Calculations on Pt2UB (P6_222, no. 180) with r²SCAN yield a ρ_calc of 15.60 g cm⁻³, an energy above the convex hull of competing phases of 47 meV atom⁻¹, a cohesive energy (E_coh) of 6.50 eV per atom and a DOS at the Fermi level of 0.38 per eV per atom.

With HSE06+D3, we obtain for PtPdI4 (R32, no. 155) an atomic volume of 34 Å^3/atom.

Calculations on PdNi2Se3 (P6_3/mcm, no. 193) with r2SCAN linear response, mean field yield a mean-field Néel temperature T_N from linear-response theory of 472 K.

With PBE, we obtain for AlNiBeN2 (R3m, no. 160) a theoretical band-gap energy of 0.0 eV.

Calculations on AgSbSe2 (silver antimony selenide) (R-3m, no. 166) with r²SCAN yield a formation energy from the elements of -0.2 eV per atom. In the lab, AgSbSe2 (Fm-3m) shows a formation enthalpy of -91 kJ/mol (298 K, EMF).

Calculations on PtMg3SiS7 (P6_3, no. 173) with r2SCANh yield an atomic volume of 20 Å^3/atom.

Calculations on GeTeSe (I2_12_12_1, no. 24) with r2SCAN+rVV10 yield a ρ_calc of 5.03 g cm⁻³, an energy above the convex hull of competing phases of 21 meV atom⁻¹ and a cohesive energy (E_coh) of 3.24 eV per atom. In the lab, GeTeSe (β) shows a density of 5.2 g/cm³ (phase obtained by shock compression).

Calculations on NaSbF6 (sodium hexafluoroantimonate(V)) (Fm-3m, no. 225) with r²SCAN yield a ρ_calc of 2.99 g cm⁻³, an energy above the convex hull of competing phases of 7 meV atom⁻¹ and a cohesive energy (E_coh) of 3.84 eV per atom.

With r²SCAN, we obtain for CrLi5Br8 (Cmmm, no. 65) a ρ_calc of 3.73 g cm⁻³, an energy above the convex hull of competing phases of 5 meV atom⁻¹ and a cohesive energy (E_coh) of 3.12 eV per atom.

With r²SCAN, we obtain for PbRb2Cl2F4 (I4/mmm, no. 139) a rigidity modulus of 3 GPa and a modulus of elasticity in tension of 10 GPa.

With r²SCAN, we obtain for W3V2C5 (P-6m2, no. 187) a formation energy from the elements of -0.2 eV per atom.

Calculations on HfI2Cl (Amm2, no. 38) with r2SCAN with spin-orbit coupling yield a spin splitting at the top of the valence band with the r2SCAN meta-GGA of 2 meV, a valence-band-edge Rashba constant calculated with r²SCAN of 0.20 eV Å, a single-axis spin fraction at the valence band edge in r²SCAN of 96 %, a r2SCAN overall share of valence-band-edge spins along a single axis of 95 % and a CBM spin splitting (r2SCAN) of 34 meV.

Calculations on VBe12 (vanadium beryllide) (I4/mmm, no. 139) with r2SCAN+rVV10 yield a formation energy from the elements of -0.1 eV per atom.

Calculations on N3S3Cl3 (R3m) with HSE06+D3 yield a formation energy from the elements of 0.3 eV per atom.

With PBE, we obtain for AlCsSbCl7 (P3m1, no. 156) a net magnetization of 0.0 μB per atom.

With r²SCAN, we obtain for CdSO4 (I-42m) a net magnetization of 0.0 μB per atom.